DFT results

crystal  system  theory  remark  result
monoclinic Ga2O3  Fe_Ga-C_O pair, charge +3, spin 2, on the Ga site with 6 O at a mean 2.00 Å and the O site with 3 Ga at a mean 1.87 Å, about Cs symmetry, nucleus: O with 3 Ga at 1.87 to 2.09 Å and 1 Fe at 2.15 Å, 2.15 Å from the atom with the most spin  HSE06  -  net p spin on the atom (in its PAW sphere) 0.045 electrons
SiH3SiHSiH3 on EtCp-precovered (1.9 nm⁻²) Ni/Si-terminated NiSi(111)  periodic surface cell of 1.54 square nanometres  RPBE//rev-vdW-DF2  the same calculation in rev-vdW-DF2 missed its lab check on clean surfaces  formation energy (against SiH4(g) and H2(g)) -0.14 eV
amorphous In-Ga-Zn oxide (In:Ga:Zn = 5:1:6)  In atom (bonded to 6 O; 3.80 Å from the defect) at an O vacancy with one H 3.3 Å away (charge -1; as H on metal; the missing O was bonded to 2 In and 2 Zn; the metals nearest to the vacant site are In at 1.6 Å, Zn at 1.8 Å, Zn at 2.0 Å, Zn at 2.3 Å and Zn at 3.6 Å)  r²SCAN  not checked against measurements; a learned potential made the glass; it may ionize in a larger cell; metals trap two of the electrons, and in HSE06 such forms are almost never as stable as charge +1; without the cell's charged background, about 0.2 eV higher per unit of positive charge; with the core hole its sign may differ  initial-state In 1s binding-energy shift (relative to its element's mean in the defect-free film) -0.08 eV; initial-state In 1s binding-energy shift (relative to the same atom without the defect) -0.01 eV
Tb-doped, O-deficient tetragonal ZrO2 (P42/nmc) with Tb on 12.5% of cation sites and compensating vacancies on 3.12% of O sites  fully relaxed Zr28Tb4O62 supercell, one special quasi-random structure  LDA  not checked against measurements  shortest edge of the pseudocubic cell 5.074 Å; middle edge of the pseudocubic cell 5.078 Å; longest edge of the pseudocubic cell 5.095 Å